r2SCAN meta-GGA gives the Hᵢ defect in TiVMoN₃ in R3, rhombohedral a single-atom hydrogen binding energy in the host of -0.97 eV.

revTPSS predicts that the Hᵢ defect in Au₃GaAl₈ in Pm3̄m, cubic (remark: in a cell of 12 atoms) has a single-atom hydrogen binding energy in the host of -1.08 eV and a relaxation volume of one H interstitial of 7.4 Å3.